When Ag2ZnSiTe4 in I-4 is calculated with optB88-vdW+U, the hole conductivity effective mass (directional harmonic mean) is 0.147 mₑ.
We ran HSE06+D3 on C7H7NO2S4 in P21/c (2 GPa) (remark: doubtful) and found that its hole conductivity effective mass (directional harmonic mean) is 4.283 mₑ.
When sodium silver iodide (NaAgI6) in P-1 (biaxially strained by +0.75% in the (001) plane) is calculated with GLLB-SC (remark: doubtful), the hole conductivity effective mass (directional harmonic mean) is 0.461 mₑ.
We ran DFT (r2SCAN) on Hf4Te3Se5 in Pm and found that its hole conductivity effective mass (directional harmonic mean) is 0.206 mₑ.
We ran DFT (r2SCAN) on ZnSnGeO5 in C2/c (remark: doubtful) and found that its hole conductivity effective mass (directional harmonic mean) is 1.534 mₑ.
When YIn3AlN5 in Imm2 is calculated with mTASK, the hole conductivity effective mass (directional harmonic mean) is 0.630 mₑ.
We ran DFT (PBEsol) on BeAg2GeO4 in I-4 and found that its hole conductivity effective mass (directional harmonic mean) is 2.741 mₑ.
When magnesium ruthenium hydride (Mg2RuH6) in Fm-3m (+2% [111] uniaxial strain) is calculated with WC (remark: doubtful), the hole conductivity effective mass (directional harmonic mean) is 8.122 mₑ.
We ran DFT (r2SCAN) on rubidium lithium silver selenide (RbLiAg2Se2) in C2/m and found that its hole conductivity effective mass (directional harmonic mean) is 0.680 mₑ.
When SiO2 in Ama2 is calculated with DFT (PBEsol), the hole conductivity effective mass (directional harmonic mean) is 4.111 mₑ and the median photon energy of the optical transitions is 12.83 eV.
We ran TASK on Sn2PtS6 in P-3m1 and found that its hole conductivity effective mass (directional harmonic mean) is 2.767 mₑ.
When hafnium platinum nickel germanide (Hf2PtNiGe2) in R3m (keeping the Ti2PtNiGe2 lattice) is calculated with DFT (PBEsol), the hole conductivity effective mass (directional harmonic mean) is 0.612 mₑ, the Hill shear modulus is 90.50 GPa, the aggregate Young's modulus Y (VRH) is 241.3 GPa, the elastic constant C11 is 359.9 GPa and the elastic constant C12 is 186.3 GPa.
We ran r2SCAN+D3(BJ) on SnHBr3 in P63 and found that its hole conductivity effective mass (directional harmonic mean) is 2.749 mₑ.
We ran DFT (LDA) on ordered CdSe0.2Te0.8 in I-4 (strained +4.5% in shear between [110] and [001]) and found that its hole conductivity effective mass (directional harmonic mean) is 0.119 mₑ.
When Lu3CuO6 in P-1 (+3% uniaxial strain along [010]) is calculated with DFT (r2SCAN) (remark: doubtful), the hole conductivity effective mass (directional harmonic mean) is 1.397 mₑ.
When SrCaLa2Ag2S6 in Pm is calculated with DFT (PBEsol) (remark: doubtful), the hole conductivity effective mass (directional harmonic mean) is 1.057 mₑ.
When yttrium tungsten sulfide (Y6WS12) in R-3 (biaxially strained by -1.6% in the (0001) plane) is calculated with DFT (r2SCAN), the hole conductivity effective mass (directional harmonic mean) is 0.649 mₑ, the total energy per atom referenced to zero strain is 5.018 meV atom⁻¹ and the avg. in-plane stress (+ = tension) is -2.126 GPa.
When Li3TaO4 in Pmn21 (at 7.5 GPa) is calculated with DFT (r2SCAN), the hole conductivity effective mass (directional harmonic mean) is 2.099 mₑ.
When Hg3Mg5S7Se in P3m1 (biaxially strained by +2% in the (0001) plane) is calculated with DFT (r2SCAN), the hole conductivity effective mass (directional harmonic mean) is 0.422 mₑ, the total energy per atom referenced to zero strain is 5.661 meV atom⁻¹ and the avg. in-plane stress (+ = tension) is 1.871 GPa.
When CH7N7O4 in Pc (-3% biaxial strain in the (001) plane) is calculated with r2SCAN+D3(BJ) (remark: doubtful), the hole conductivity effective mass (directional harmonic mean) is 3.923 mₑ.
We ran DFT (PBEsol) on lanthanum titanium oxide (La4Ti3O12) in R-3 (-3% (11-20) biaxial strain, out-of-plane dimension fixed) and found that its hole conductivity effective mass (directional harmonic mean) is 1.095 mₑ and its avg. in-plane stress (+ = tension) is -13.30 GPa.
When C12H16CdN2O8 in C2/m (4.5 GPa) is calculated with rVV10, the hole conductivity effective mass (directional harmonic mean) is 2.521 mₑ.
We ran DFT (PBEsol) on Y3Ta2N5O2 in I4/mmm (keeping the La3Ta2N5O2 lattice) and found that its hole conductivity effective mass (directional harmonic mean) is 0.855 mₑ.
When tin rhenium fluoride (SnReF6) in R-3 (keeping the PbReF6 lattice) is calculated with DFT (r2SCAN), the hole conductivity effective mass (directional harmonic mean) is 2.790 mₑ and the largest on-site spin moment is 2.425 Bohr magnetons.
We ran DFT (r2SCAN) on KSbF4 in C2 (remark: doubtful) and found that its hole conductivity effective mass (directional harmonic mean) is 4.242 mₑ.
When cadmium titanium nitride (CdTiN2) in I-42d is calculated with MS1, the hole conductivity effective mass (directional harmonic mean) is 0.969 mₑ.
We ran DFT (PBEsol) on BiSbSe3 in P21/m (remark: doubtful) and found that its hole conductivity effective mass (directional harmonic mean) is 0.404 mₑ.
When C7H5IO2 in P21 is calculated with rVV10, the hole conductivity effective mass (directional harmonic mean) is 1.726 mₑ.
We ran DFT (PBEsol) on potassium silver fluoride (KAgF2) in Pmma and found that its hole conductivity effective mass (directional harmonic mean) is 2.123 mₑ.
When potassium mercury tin selenide (K2HgSnSe4) in I-42m is calculated with DFT (r2SCAN), the hole conductivity effective mass (directional harmonic mean) is 0.997 mₑ, the Hill shear modulus is 12.85 GPa, the aggregate Young's modulus Y (VRH) is 32.43 GPa, the elastic constant C11 is 38.53 GPa and the elastic constant C12 is 13.19 GPa.
We ran r2SCAN+rVV10 on BN in P-6m2 (+2% uniaxial strain along [1-100]) (remark: doubtful) and found that its hole conductivity effective mass (directional harmonic mean) is 1.316 mₑ.
When Ta4Ru2NiPdSn4 in I-4 is calculated with DFT (PBEsol), the hole conductivity effective mass (directional harmonic mean) is 0.549 mₑ.